DFT results

r²SCAN + T-matrix and Boltzmann transport run on 4H-SiC [P63mc], Co on C's site, 4H polytype, quasi-cubic (k) C site, charge -1, Co relaxed off the site, like an interstitial beside a vacancy, no free-carrier scattering, averaged over directions (remark: this method missed its lab check on dopants that give free carriers; the defect's scattering is probably a little low) finished: lattice heat conductivity for 1 × 10¹⁷ defects per cubic centimetre at 300 K = 426 W m-1 K-1, lattice thermal conductivity at 300 K for a defect concentration of 1 × 10¹⁸ cm⁻³ = 404 W m-1 K-1, phonon thermal conductivity at 300 K and a defect density of 1 × 10¹⁹ cm⁻³ = 302 W m-1 K-1, lattice thermal conductivity κL (300 K, 1e20 defects/cm³) = 147 W m-1 K-1